First-principles data

[SiO(H₂SiO₄)(OH)₂]²⁻(aq) (tetrahedral, singlet, ligand bound by 1 O, protonated at O ×2; ligand, in any protonation state: silicate) was studied in ωB97M-V/SMD//B3LYP-D4 with no outer waters, where its Si IAO atomic charge equals 1.85 e, its net charge on the H₂SiO₄ ligand from IAO population analysis equals -1.45 e, its partial charge of the oxo oxygen in the intrinsic atomic orbital basis equals -1.24 e, its average IAO charge per hydroxide ligand equals -0.58 e and its highest IAO charge on any H atom equals 0.409 e.